{"compound": "B2Ta", "space_group": "No. 194", "method": "MACE-MPA-0 (machine-learned potential)", "wavenumber of the lowest-lying optical phonon at the Brillouin zone centre (negative if imaginary) [cm^-1]": 80.18}
{"compound": "Li2MoO4", "space_group": "Fd-3m", "method": "DFT (PBE)", "wavenumber of the lowest-lying optical phonon at the Brillouin zone centre (negative if imaginary) [cm^-1]": 120.8}